Simulation summary

Cs2KRbS6(010) surface in No. 8, 7.6 Å thin film by HSE06@PBE → conduction band minimum below the vacuum level 2.28 eV
Zn2SSe(11-20) surface in No. 156, 7.8 Å thin film by PBE+D4 → conduction band minimum below the vacuum level 3.53 eV
Ga2SeS in No. 164, 2D slab, 2 ML by GGA-PBE → conduction band minimum below the vacuum level 4.05 eV
fluorite CaF2(111) surface, 15.7 Å thin film by GGA-PBE → conduction band minimum below the vacuum level 1.40 eV
antifluorite K2Te(111) surface, 4.8 Å thin film by rSCAN → conduction band minimum below the vacuum level 1.26 eV
HfSn2S5Se in No. 8, 2D slab, 2 ML by rev-vdW-DF2 (remark: doubtful) → conduction band minimum below the vacuum level 5.88 eV
clinopyroxene MgGeO3(001) surface in No. 15, 10.3 Å thin film by DFT-LDA → conduction band minimum below the vacuum level 4.89 eV
MgZnO2(11-20) surface in No. 156, 6.6 Å thin film by PBE+D3 → conduction band minimum below the vacuum level 3.23 eV
BSb(110) surface in No. 216, 3.7 Å thin film by GGA-PBE → conduction band minimum below the vacuum level 4.09 eV
PbSnSTe(11-20) surface in No. 160, 8.6 Å thin film by HSE06 hybrid DFT → conduction band minimum below the vacuum level 3.47 eV
Sn3S4Se2 in No. 8, 2D slab, 2 ML by DFT-LDA (remark: doubtful) → conduction band minimum below the vacuum level 5.25 eV
PtS2 in P-3m1, sheet, 2 layers by DFT-LDA → conduction band minimum below the vacuum level 4.95 eV
Ge2SSe in No. 11, 2D slab, 1 monolayer by HSE06@PBE → conduction band minimum below the vacuum level 3.10 eV
Si2GeN4(010) surface in No. 11, 7.5 Å thin film by MS2 → conduction band minimum below the vacuum level 4.84 eV
Al3NPSb in Cm, (010) surface, 7.3 Å film by r2SCAN meta-GGA → conduction band minimum below the vacuum level 3.78 eV
wurtzite CdS(10-10) surface, 10.7 Å thin film by r2SCAN+rVV10 → conduction band minimum below the vacuum level 4.36 eV; vs measured: CdS (P63mc): electron affinity 4.5 eV (n-type)
rutile-type CaBr2 in P42/mnm, (001) surface, 6.6 Å film by r2SCAN meta-GGA → conduction band minimum below the vacuum level 1.71 eV
KMgAs(11-20) surface in No. 186, 6.7 Å thin film by GGA-PBEsol → conduction band minimum below the vacuum level 3.05 eV
Ge3Si in P3m1, (11-20) surface, 4.0 Å film, hydrogen-capped by optB88-vdW → conduction band minimum below the vacuum level 3.04 eV
PbSb2Te4 in No. 166, 2D slab, 1 monolayer by rev-vdW-DF2 → conduction band minimum below the vacuum level 4.51 eV
CuPt-ordered Ga2PAs in R3m, (11-20) surface, 9.8 Å film by r2SCAN meta-GGA → conduction band minimum below the vacuum level 4.20 eV
Cu2InAlO4(10-10) surface in No. 164, 13.3 Å thin film by r2SCAN meta-GGA → conduction band minimum below the vacuum level 4.19 eV
ZrTiO4(100) surface in No. 119, 7.7 Å thin film by DFT-LDA → conduction band minimum below the vacuum level 4.11 eV
ilmenite MgSnO3(0001) surface, 14.1 Å thin film by HSE06@PBE → conduction band minimum below the vacuum level 2.85 eV
4H-SiC(10-10) surface, H-terminated 5.4 Å slab by revPBE+D3(BJ) → conduction band minimum below the vacuum level 1.82 eV
ThTe3 in P21/m, sheet, 2 layers by r2SCAN+rVV10 → conduction band minimum below the vacuum level 4.95 eV
InGaAlAs3(11-20) surface in No. 156, 10.3 Å thin film by GGA-PBEsol → conduction band minimum below the vacuum level 4.30 eV
GaS, antimony at the sulfur position in a sheet, 1 out of 18 by GGA-PBE (remark: doubtful) → conduction band minimum below the vacuum level 5.72 eV
SbPO4(010) surface in No. 11, 7.3 Å thin film by PBE+D3 → conduction band minimum below the vacuum level 3.00 eV
GaAlN2(11-20) surface in No. 160, 4.7 Å thin film by GGA-PBE → conduction band minimum below the vacuum level 3.94 eV
GaAl2As3(100) surface in No. 44, 4.0 Å thin film by HSE06 hybrid DFT → conduction band minimum below the vacuum level 3.40 eV
Sr2HfZrO6(100) surface in No. 87, 8.7 Å thin film by GGA-PBE → conduction band minimum below the vacuum level 2.22 eV